Compound; System; Theory; Remark; Result
amorphous In-Ga-Zn oxide (In:Ga:Zn = 5:1:3); "O atom (bonded to 4 In; 3.28 Å from the defect) at interstitial H (charge +1; as a hydroxyl; nearest metals Ga at 2.5 Å, In at 2.6 Å, In at 2.6 Å, In at 2.9 Å and In at 3.1 Å)"; HSE06 on r²SCAN geometries; "such values missed their lab check; a learned potential made the glass"; ¹⁷O quadrupolar coupling constant C_Q 2.39 MHz
amorphous indium gallium zinc oxide with an atomic ratio of In:Ga:Zn = 1:1:4; "O atom (bonded to 1 Ga and 3 Zn; 3.91 Å from the defect) at interstitial H (charge +1; as a hydroxyl; nearest metals Zn at 2.3 Å, Ga at 2.4 Å, Zn at 2.5 Å, Ga at 2.6 Å and Zn at 3.1 Å)"; LAK on r²SCAN geometries; "such values missed their lab check; a learned potential made the glass; includes a lasting rearrangement of the glass"; ¹⁷O quadrupolar coupling constant C_Q 2.74 MHz
a-InGaO (In:Ga = 2:1); "O atom (bonded to 3 In; 1.90 Å from the defect) at interstitial H (charge -1; as a hydroxyl; nearest metals Ga at 2.5 Å, In at 2.7 Å, In at 2.8 Å, In at 3.0 Å and In at 3.1 Å)"; LAK on r²SCAN geometries; "such values missed their lab check; a learned potential made the glass; it may ionize in a larger cell; metals trap two of the electrons, and in HSE06 such forms are almost never as stable as charge +1; includes a lasting rearrangement of the glass"; ¹⁷O quadrupolar coupling constant C_Q 3.03 MHz
a-GaZnO (Ga:Zn = 1:1); "O atom (bonded to 1 Ga and 2 Zn; 2.84 Å from the defect) at an O vacancy (charge 0; the missing O was bonded to 1 Ga and 3 Zn; nearest metals Zn at 1.6 Å, Ga at 1.6 Å, Zn at 1.8 Å, Ga at 3.0 Å and Zn at 3.0 Å)"; LAK on r²SCAN geometries; "such values missed their lab check; a learned potential made the glass"; ¹⁷O quadrupolar coupling constant C_Q 4.59 MHz
amorphous indium gallium zinc oxide with an atomic ratio of In:Ga:Zn = 2:1:2; "O atom (bonded to 1 In, 2 Ga and 1 Zn; 2.97 Å from the defect) at an O vacancy holding two H (charge 0; as two H on metals; the missing O was bonded to 1 In, 1 Ga and 1 Zn; nearest metals Ga at 1.7 Å, Zn at 2.1 Å, In at 2.2 Å, Zn at 3.4 Å and Ga at 3.5 Å)"; DFT-r2SCAN; "such values missed their lab check; a learned potential made the glass"; "¹⁷O quadrupolar coupling constant C_Q -2.44 MHz; asymmetry ηQ of the quadrupole coupling tensor 0.70"
amorphous Ga-Zn oxide (Ga:Zn = 5:1); "O atom (bonded to 2 Ga and 1 Zn; 1.75 Å from the defect) at interstitial H (charge -1; as a hydroxyl; nearest metals Ga at 2.3 Å, Ga at 2.6 Å, Ga at 2.7 Å, Zn at 3.0 Å and Ga at 3.2 Å)"; DFT-r2SCAN; "such values missed their lab check; a learned potential made the glass; metals trap two of the electrons; includes a lasting rearrangement of the glass"; "¹⁷O quadrupolar coupling constant C_Q -4.35 MHz; asymmetry ηQ of the quadrupole coupling tensor 0.62"
amorphous indium gallium zinc oxide with an atomic ratio of In:Ga:Zn = 2:1:3; O atom (bonded to 3 In and 1 Ga at 1.94 to 2.52 Å), defect-free, quenched sample 5; HSE06 on r²SCAN geometries; "such values missed their lab check; a learned potential made the glass"; ¹⁷O quadrupolar coupling constant C_Q 3.40 MHz
a-GaZnO (Ga:Zn = 1:2); "O atom (bonded to 2 Ga and 1 Zn; 3.29 Å from the defect) at an O vacancy (charge +2; the missing O was bonded to 1 Ga and 2 Zn; nearest metals Zn at 1.8 Å, Ga at 1.9 Å, Zn at 2.2 Å, Ga at 3.1 Å and Zn at 3.4 Å)"; DFT-r2SCAN; "such values missed their lab check; a learned potential made the glass; includes a lasting rearrangement of the glass"; "¹⁷O quadrupolar coupling constant C_Q 5.34 MHz; asymmetry ηQ of the quadrupole coupling tensor 0.59"
a-InGaO (In:Ga = 1:5); "O atom (bonded to 3 Ga; 2.71 Å from the defect) at an O vacancy holding one H (charge +1; as H on metal; the missing O was bonded to 1 In and 2 Ga; nearest metals Ga at 1.6 Å, Ga at 2.0 Å, In at 2.5 Å, Ga at 3.3 Å and Ga at 3.6 Å)"; LAK on r²SCAN geometries; "such values missed their lab check; a learned potential made the glass"; ¹⁷O quadrupolar coupling constant C_Q 4.16 MHz
amorphous In-Ga-Zn oxide (In:Ga:Zn = 4:1:1); O atom (bonded to 2 In and 2 Ga at 1.83 to 2.45 Å), defect-free, quenched sample 6; DFT-r2SCAN; "such values missed their lab check; a learned potential made the glass"; "¹⁷O quadrupolar coupling constant C_Q -3.58 MHz; asymmetry ηQ of the quadrupole coupling tensor 0.63"
amorphous In-Zn oxide (In:Zn = 2:1); O atom (bonded to 2 In and 1 Zn at 2.02 to 2.29 Å), defect-free, quenched sample 8; DFT-r2SCAN; "such values missed their lab check; a learned potential made the glass"; "¹⁷O quadrupolar coupling constant C_Q 4.61 MHz; asymmetry ηQ of the quadrupole coupling tensor 0.15"
amorphous indium gallium zinc oxide with an atomic ratio of In:Ga:Zn = 3:1:1; "O atom (bonded to 3 In and 1 Zn; 2.99 Å from the defect) at an O vacancy holding one H (charge +1; as H on metal; the missing O was bonded to 2 In and 1 Ga; nearest metals Ga at 1.8 Å, In at 2.1 Å, In at 2.6 Å, In at 3.2 Å and In at 3.7 Å)"; LAK on r²SCAN geometries; "such values missed their lab check; a learned potential made the glass"; ¹⁷O quadrupolar coupling constant C_Q 2.09 MHz
amorphous In-Ga oxide (In:Ga = 3:1); "O atom (bonded to 3 In; 3.37 Å from the defect) at interstitial H (charge -1; as a hydroxyl; nearest metals Ga at 2.3 Å, In at 2.6 Å, In at 2.8 Å, Ga at 3.0 Å and In at 3.3 Å)"; HSE06 on r²SCAN geometries; "such values missed their lab check; a learned potential made the glass; the structure isn't a minimum in HSE06; it may ionize in a larger cell; metals trap two of the electrons, and in HSE06 such forms are almost never as stable as charge +1; includes a lasting rearrangement of the glass"; ¹⁷O quadrupolar coupling constant C_Q 4.51 MHz
amorphous In-Zn oxide (In:Zn = 1:2); "O atom (bonded to 1 In and 2 Zn; 3.70 Å from the defect) at interstitial H (charge -1; as a hydroxyl; nearest metals Zn at 2.5 Å, Zn at 2.5 Å, In at 2.7 Å, In at 2.9 Å and Zn at 3.0 Å)"; HSE06 on r²SCAN geometries; "such values missed their lab check; a learned potential made the glass; it may ionize in a larger cell; metals trap two of the electrons, and in HSE06 such forms are almost never as stable as charge +1; includes a lasting rearrangement of the glass"; ¹⁷O quadrupolar coupling constant C_Q 5.56 MHz
a-GaZnO (Ga:Zn = 1:5); O atom (bonded to 4 Zn at 1.94 to 2.06 Å) (the lower in coupling of 2 such), defect-free, quenched sample 4; DFT-r2SCAN; "such values missed their lab check; a learned potential made the glass; the sign means little, as η is near 1"; "¹⁷O quadrupolar coupling constant C_Q -2.93 MHz; asymmetry ηQ of the quadrupole coupling tensor 0.95"
amorphous In-Zn oxide (In:Zn = 1:3); "O atom (bonded to 2 In and 2 Zn; 3.67 Å from the defect) at interstitial H (charge +1; as a hydroxyl; nearest metals Zn at 2.4 Å, Zn at 2.5 Å, In at 2.6 Å, In at 2.7 Å and In at 2.7 Å)"; LAK on r²SCAN geometries; "such values missed their lab check; a learned potential made the glass"; ¹⁷O quadrupolar coupling constant C_Q -2.67 MHz
a-InZnO (In:Zn = 1:5); "O atom (bonded to 4 Zn; 2.73 Å from the defect) at an O vacancy holding two H (charge 0; as two H on metals; the missing O was bonded to 4 Zn; nearest metals Zn at 1.7 Å, Zn at 2.0 Å, Zn at 2.1 Å, Zn at 2.6 Å and In at 3.1 Å)"; DFT-r2SCAN; "such values missed their lab check; a learned potential made the glass"; "¹⁷O quadrupolar coupling constant C_Q 4.43 MHz; asymmetry ηQ of the quadrupole coupling tensor 0.20"
a-InZnO (In:Zn = 5:1); "O atom (bonded to 3 In and 1 Zn; 3.52 Å from the defect) at an O vacancy (charge +2; the missing O was bonded to 3 In and 1 Zn; nearest metals Zn at 2.1 Å, In at 2.4 Å, In at 2.5 Å, In at 2.6 Å and In at 3.1 Å)"; HSE06 on r²SCAN geometries; "such values missed their lab check; a learned potential made the glass"; ¹⁷O quadrupolar coupling constant C_Q 1.49 MHz
amorphous indium gallium zinc oxide with an atomic ratio of In:Ga:Zn = 3:2:1; "O atom (neighbours Ga at 1.88 Å (which has 3 O), Zn at 1.93 Å (4 O), Zn at 1.95 Å (4 O), In at 2.29 Å (6 O); 2.81 Å from the defect) at an O vacancy holding two H (charge 0; as two H on metals; the missing O was bonded to 1 In and 2 Ga; nearest metals Ga at 2.1 Å, In at 2.1 Å, Ga at 2.4 Å, Ga at 3.2 Å and In at 3.7 Å)"; HSE06 on r²SCAN geometries; "such values missed their lab check; a learned potential made the glass"; "¹⁷O quadrupolar coupling constant C_Q -1.27 MHz; asymmetry ηQ of the quadrupole coupling tensor 0.40"
amorphous indium gallium zinc oxide with an atomic ratio of In:Ga:Zn = 5:1:6; "O atom (bonded to 2 In and 1 Zn; 2.77 Å from the defect) at interstitial H (charge -1; as H on metal; nearest metals Zn at 1.6 Å, In at 2.0 Å, In at 3.3 Å, In at 3.3 Å and Zn at 3.4 Å)"; DFT-r2SCAN; "such values missed their lab check; a learned potential made the glass; usually not the lowest form at this charge"; "¹⁷O quadrupolar coupling constant C_Q -4.49 MHz; asymmetry ηQ of the quadrupole coupling tensor 0.52"
amorphous indium gallium zinc oxide with an atomic ratio of In:Ga:Zn = 2:3:1; "O atom (neighbours Zn at 1.96 Å (which has 4 O), In at 2.06 Å (5 O), In at 2.10 Å (5 O); 2.63 Å from the defect) at an O vacancy (charge 0; the missing O was bonded to 2 Ga and 1 Zn; nearest metals Ga at 1.5 Å, Zn at 1.8 Å, In at 2.5 Å, Ga at 3.0 Å and Zn at 3.2 Å)"; HSE06 on r²SCAN geometries; "such values missed their lab check; a learned potential made the glass"; "¹⁷O quadrupolar coupling constant C_Q 4.65 MHz; asymmetry ηQ of the quadrupole coupling tensor 0.75"
In2O3 in the amorphous phase; "O atom (bonded to 5 In; to 3 In without the defect; 3.09 Å from the defect) at interstitial H (charge -1; as a hydroxyl; nearest metals In at 2.4 Å, In at 2.5 Å, In at 2.7 Å, In at 2.9 Å and In at 2.9 Å)"; HSE06 on r²SCAN geometries; "such values missed their lab check; a learned potential made the glass; it may ionize in a larger cell; metals trap two of the electrons, and in HSE06 such forms are almost never as stable as charge +1; includes a lasting rearrangement of the glass"; ¹⁷O quadrupolar coupling constant C_Q -1.51 MHz
amorphous Ga-Zn oxide (Ga:Zn = 2:1); O atom (bonded to 3 Ga at 1.81 to 2.16 Å), defect-free, quenched sample 8; DFT-r2SCAN; "such values missed their lab check; a learned potential made the glass"; "¹⁷O quadrupolar coupling constant C_Q 4.79 MHz; asymmetry ηQ of the quadrupole coupling tensor 0.60"
a-InGaO (In:Ga = 1:1); O atom (bonded to 2 In and 2 Ga at 1.99 to 2.23 Å), defect-free, quenched sample 7; HSE06 on r²SCAN geometries; "such values missed their lab check; a learned potential made the glass"; ¹⁷O quadrupolar coupling constant C_Q 2.18 MHz
amorphous In-Ga-Zn oxide (In:Ga:Zn = 1:1:2); "O atom (bonded to 2 In and 2 Zn; 2.04 Å from the defect) at an O vacancy with one H 4.3 Å away (charge -1; as H on metal; the missing O was bonded to 2 In and 2 Zn; the metals nearest to the vacant site are In at 1.7 Å, Zn at 1.9 Å, Zn at 2.0 Å, Zn at 2.6 Å and Zn at 3.3 Å)"; HSE06 on r²SCAN geometries; "such values missed their lab check; a learned potential made the glass; it may ionize in a larger cell; metals trap two of the electrons, and in HSE06 such forms are almost never as stable as charge +1; includes a lasting rearrangement of the glass"; ¹⁷O quadrupolar coupling constant C_Q 1.77 MHz
a-InGaO (In:Ga = 1:2); "O atom (bonded to 1 In and 2 Ga; 2.72 Å from the defect) at an O vacancy (charge +2; the missing O was bonded to 3 In and 1 Ga; nearest metals Ga at 2.3 Å, In at 2.3 Å, In at 2.4 Å, In at 2.7 Å and Ga at 2.9 Å)"; DFT-r2SCAN; "such values missed their lab check; a learned potential made the glass"; "¹⁷O quadrupolar coupling constant C_Q 4.95 MHz; asymmetry ηQ of the quadrupole coupling tensor 0.76"
amorphous InGaZnO4; "O atom (bonded to 2 In, 1 Ga and 1 Zn; 2.74 Å from the defect) at an O vacancy (charge +2; the missing O was bonded to 2 In and 2 Ga; nearest metals In at 2.2 Å, Ga at 2.3 Å, Ga at 2.4 Å, In at 2.7 Å and Ga at 3.3 Å)"; LAK on r²SCAN geometries; "such values missed their lab check; a learned potential made the glass"; ¹⁷O quadrupolar coupling constant C_Q 1.22 MHz
a-InZnO (In:Zn = 1:1); "O atom (bonded to 1 In and 2 Zn; 3.93 Å from the defect) at an O vacancy (charge 0; the missing O was bonded to 1 In and 2 Zn; nearest metals Zn at 1.4 Å, Zn at 1.7 Å, In at 1.9 Å, Zn at 3.4 Å and Zn at 3.5 Å)"; HSE06 on r²SCAN geometries; "such values missed their lab check; a learned potential made the glass"; ¹⁷O quadrupolar coupling constant C_Q 5.40 MHz
amorphous In-Ga-Zn oxide (In:Ga:Zn = 1:4:1); "O atom (bonded to 1 In and 2 Ga; 3.93 Å from the defect) at an O vacancy holding one H (charge -1; as H on metal; the missing O was bonded to 1 In and 2 Ga; nearest metals In at 1.8 Å, Ga at 1.8 Å, Ga at 2.4 Å, Ga at 3.2 Å and Ga at 3.3 Å)"; DFT-r2SCAN; "such values missed their lab check; a learned potential made the glass; metals trap two of the electrons, and in HSE06 such forms are almost never as stable as charge +1"; "¹⁷O quadrupolar coupling constant C_Q 6.14 MHz; asymmetry ηQ of the quadrupole coupling tensor 0.32"
Ga2O3 in the amorphous phase; O atom (bonded to 3 Ga at 1.86 to 1.90 Å), defect-free, quenched sample 6; DFT-r2SCAN; "such values missed their lab check; a learned potential made the glass"; "¹⁷O quadrupolar coupling constant C_Q 6.30 MHz; asymmetry ηQ of the quadrupole coupling tensor 0.13"
amorphous indium gallium zinc oxide with an atomic ratio of In:Ga:Zn = 1:2:1; "O atom (bonded to 1 In, 2 Ga and 1 Zn; 2.41 Å from the defect) at an O vacancy holding two H (charge 0; as two H on metals; the missing O was bonded to 2 In, 1 Ga and 1 Zn; nearest metals Zn at 2.1 Å, In at 2.2 Å, Ga at 2.3 Å, In at 2.4 Å and In at 3.3 Å)"; LAK on r²SCAN geometries; "such values missed their lab check; a learned potential made the glass; the sign means little, as η is near 1"; ¹⁷O quadrupolar coupling constant C_Q -2.86 MHz